Li2O(010) surface in Pnma, orthorhombic, 9.3 Å film
functional: optB88-vdW
surface formation energy: 1.02 J m-2

CoTiP(001) surface in Pnma, orthorhombic, 13.5 Å film
functional: OFR2
remark: doubtful: it includes the strain energy of another functional's geometry
surface formation energy: 2.82 J m-2

Ga2InAuLa(100) surface in Imm2, orthorhombic, 8.7 Å film
functional: DFT-PBEsol
surface formation energy: 1.03 J m-2

MgZn4S4Te in R3m, (11-20) surface, 5.9 Å film
functional: OFR2
remark: doubtful: it includes the strain energy of another functional's geometry
surface formation energy: 0.45 J m-2

Sr3Au2Sn2 in C2/m, (001) surface, 7.6 Å film
functional: DFT-HSE06
remark: doubtful: it includes the strain energy of another functional's geometry
surface formation energy: 0.72 J m-2

EuAuAs in P63/mmc, (11-20) surface, 6.6 Å film
functional: DFT-PBEsol
surface formation energy: 0.98 J m-2

AgCo3Nb2(010) surface in Ama2, orthorhombic, 12.4 Å film
functional: PET-OMat-S (machine-learned potential)
surface formation energy: 1.89 J m-2

dittmarite-type KH2MnPO5(100) surface, 8.5 Å film
functional: LDA+U
remark: not the ground state; doubtful: it includes the strain energy of another functional's geometry
surface formation energy: 0.79 J m-2

ZnNiRhHf(100) surface in I-4m2, tetragonal, 6.0 Å film
functional: MACE-MPA-0 (machine-learned potential)
surface formation energy: 1.59 J m-2

MnZn2N3 in Cmc21, (110) surface, 9.4 Å film
functional: MACE-MPA-0 (machine-learned potential)
remark: not the ground state
surface formation energy: 1.14 J m-2

GaAgMgCa(110) surface in F-43m, cubic, 12.2 Å film
functional: DFT-r2SCAN
surface formation energy: 0.75 J m-2

Co5MoTi6(010) surface in Cmmm, orthorhombic, 12.5 Å film
functional: DFT-HSE06
remark: doubtful: it includes the strain energy of another functional's geometry
surface formation energy: 1.96 J m-2

VZnO3(100) surface in Pnma, orthorhombic, 10.2 Å film
functional: MACE-MPA-0 (machine-learned potential)
surface formation energy: 0.72 J m-2

Ru2PuSi2(100) surface in I4/mmm, tetragonal, 4.1 Å film
functional: r²SCAN+SOC
remark: doubtful: it includes the strain energy of another functional's geometry
surface formation energy: 2.15 J m-2

AuLaSrSTe2(010) surface in Cmcm, orthorhombic, 21.6 Å film
functional: DFT-HSE06
surface formation energy: 0.52 J m-2

NbTa2P3(10-10) surface in R32, rhombohedral, 4.9 Å film
functional: PET-OMAD-S (machine-learned potential)
surface formation energy: 2.38 J m-2

double perovskite CoFeLa2O6(11-20) surface in R-3, rhombohedral, 10.9 Å film
functional: r²SCAN+rVV10
remark: doubtful: it includes the strain energy of another functional's geometry
surface formation energy: 1.51 J m-2

BiIn(100) surface in P4/nmm, tetragonal, 12.2 Å film
functional: SevenNet-l3i5 (machine-learned potential)
surface formation energy: 0.31 J m-2

Bi2PdCa6(10-10) surface in P-62m, hexagonal, 7.2 Å film
functional: r²SCAN+SOC
remark: doubtful: it includes the strain energy of another functional's geometry
surface formation energy: 0.56 J m-2

Al2Nb2Ti3(0001) surface in R-3m, rhombohedral, 13.3 Å film
functional: rev-vdW-DF2
remark: doubtful: it includes the strain energy of another functional's geometry
surface formation energy: 2.60 J m-2

AlInSr6(100) surface in I4/mmm, tetragonal, 8.6 Å film
functional: DFT-r2SCAN
surface formation energy: 0.46 J m-2

Al5Ni2Co2Ru(010) surface in Amm2, orthorhombic, 4.0 Å film
functional: vdW-DF2
remark: doubtful: it includes the strain energy of another functional's geometry
surface formation energy: 1.53 J m-2

Bi2PdCs2(010) surface in Cmcm, orthorhombic, 15.1 Å film
functional: DFT-r2SCAN
surface formation energy: 0.15 J m-2

Pd5Se2(001) surface in C2/c, monoclinic, 13.6 Å film
functional: DFT-PBEsol
surface formation energy: 0.98 J m-2